First-principles data

| Formula | Symmetry | System | Functional | Remark | Result |
|---|---|---|---|---|---|
| bare (100) face of TiN | - | reaction Ru(PhEt)(Et-chd) → Ru(PhEt)* + Et-chd* (Ru(PhEt)(Et-chd) = (1-ethyl-1,4-cyclohexadiene)(ethylbenzene)ruthenium) at a full inhibitor layer of acetic acid (bound by AcOH → C2H3O2* + ½ H2; 5.6 per nm²), 1.78 nm² surface unit cell | optB88-vdW//r²SCAN+rVV10 | not checked against measurements; a structure isn't fully relaxed; from a constrained structure, not a true saddle | transition-state level, with the zero of energy at the separated reactants 4.05 eV; inhibitor-induced shift in transition-state energy (inhibited minus uninhibited surface, each at its best site) 4.07 eV |
| gaseous GeFI2⁺ | - | singlet, cation of: fluorodiiodogermyl radical | ωB97X-D3(BJ) | - | ZPE correction 0.111 eV |
| β-Si3N4 | #176 | O-for-N substitution next to a P-for-Si substitution, charge -1, spin 1/2, on the N site with 3 Si at a mean 1.73 Å, about C1 symmetry, nucleus: P with 2 N at 1.74 to 1.76 Å, part of the defect and with the most spin | DD-PBE0 on HSE06 geometries | this charge is never the stable one | N↑ − N↓ in the atom's Voronoi cell 0.577 electrons |
| Rh(C2H4)2 adsorbate on Rh(211) | - | - | rev-vdW-DF2 | a pose with a barely broken bond is lower; some starts fell apart, so it may be short-lived | sum of net atomic Bader charges over the adsorbate -0.04 e; ΔΦ_ads at an area of 1.07 nm² per adsorbate -0.58 eV; wavenumber of the stiffest harmonic adsorbate mode 3097 cm⁻¹ |